Compound, Case, Method, Remark, Open-circuit longitudinal sound velocity along the c axis [km s⁻¹]
wurtzite-structure AlN with an overall cation-site Sc fraction of 16.7% and the dopants filling adjacent cation layers along c in turn, unstrained Al₄₀Sc₈N₄₈ supercell, HSE06, -, 10.16
lanthanum-doped wurtzite GaN (33.3% of cation sites), "(0001)-oriented film at +3% biaxial strain, single Ga₃₂La₁₆N₄₈ special quasirandom structure", r2SCAN, not checked against measurements, 5.82
"Mg and Si co-doped wurtzite GaN (25% and 25% of cation sites, respectively)", "zero pressure, one Ga₂₄Mg₁₂Si₁₂N₄₈ SQS", r2SCAN+rVV10, not checked against measurements, 8.78
"Ca and Si co-doped wurtzite AlN (25% and 25% of cation sites, respectively)", "zero pressure, one Al₂₄Ca₁₂Si₁₂N₄₈ SQS", PBEsol, -, 9.11
boron-doped wurtzite Al₀.₆₇Sc₀.₃₃N (16.7% of cation sites), "(0001)-oriented film at +1% biaxial strain, single Al₂₄Sc₁₆B₈N₄₈ special quasirandom structure", r2SCAN, not checked against measurements, 8.31
"Ca and Si co-doped wurtzite GaN (16.7% and 16.7% of cation sites, respectively)", "(0001)-oriented film at -2% biaxial strain, single Ga₃₂Ca₈Si₈N₄₈ special quasirandom structure", LDA, not checked against measurements, 7.83
wurtzite AlN with Mg on 8.33% of the cation sites and Ta on 4.17% of the cation sites, "stress-free, one quasi-random Al42Mg4Ta2N48 cell", HSE06, -, 9.88
wurtzite-structure ZnO with 12.5% cation-site occupancy by indium and 6.25% charge-compensating metal-site vacancies, "zero pressure, one Zn₃₉In₆O₄₈ SQS", HSE06, not checked against measurements, 5.59